low-density a-InGaZnO4 (ρ = 5.24 g/cm³), In atom (with a share of the trapped electrons; neighbours O at 2.10, 2.12 and 2.15 Å; nearest metal Ga at 2.60 Å; 4.62 Å from the defect) at interstitial H (charge -1; as a hydroxyl; nearest metals Ga at 2.5 Å, In at 2.6 Å, In at 2.8 Å, In at 2.8 Å and In at 3.1 Å) by r2SCAN (remark: a learned potential made the glass; metals trap two of the electrons, and in HSE06 such forms are almost never as stable as charge +1) -> additional s electron count in the atom's sphere compared with its defect-free value 0.12